Calculated properties

## TiGeSi2O8 (space group Immm), (100) plane strained biaxially by -2%
rSCAN results
remark: doubtful: the result may have an error that comes from the set-up or the analysis
calculated band-gap energy: 2.1 eV

## MgZnAl4O8 (space group F-43m), under an applied pressure of 20 GPa
DFT-LDA results
remark: doubtful
hole eff. mass (directional harmonic avg.): 1.113 mₑ

## Pb2OSe (space group P-4m2)
rVV10 results
cell volume per atom: 25 Å3/atom

## BaCaHf2O6 (space group Pmm2)
SevenNet-0 (machine-learned potential) results
remark: without LO-TO splitting
maximum zone-center phonon frequency (no LO-TO splitting): 750 cm^-1

## InAlSe3 (space group P63/mmc)
revPBE+D3(BJ) results
calculated band-gap energy: 0.0 eV

## ZnCdSe2 (space group R3m)
GGA-PBEsol results
cell volume per atom: 25 Å3/atom

## In2PAs (space group P-4m2), (001) plane strained biaxially by +1.5%
PET-OMat-S (machine-learned potential) results
E(ε) − E(0): 2.896 meV/atom
⟨σ_∥⟩ (tension positive): 1.086 GPa

## LaYAl2O6 (space group P4/mmm), under an applied pressure of 10 GPa
GGA-PBE results
calculated lowest direct band-gap energy E_dir: 3.608 eV

## MgZn2O3 (space group Imm2)
DFT-LDA results
static k value: 8

## LaMnCo (space group Imma), +3% biaxial strain in the (001) plane, other dimensions held
GGA-PBE results
calculated band-gap energy: 0.0 eV

## BaGa2H2 (space group P-3m1), ε_[0001] = -3%, uniaxial
r²SCAN results
remark: without LO-TO splitting
maximum zone-center phonon frequency (no LO-TO splitting): 1492 cm^-1

## AuBi4 (space group P4/nbm)
r²SCAN results
total DOS at the Fermi energy: 0.590 states/eV per atom